Simulation summary

Crystal; Case; Functional; Remark; Only stable charge state within the gap of amorphous InGaZnO₄ [e]
O vacancy–NH complex near the amorphous SiO₂/amorphous InGaZnO₄ interface (model 2); 0.4 Å from interface 1 on the amorphous SiO₂ side; HSE06; "one site in one model; shallow levels aren't counted"; 0.00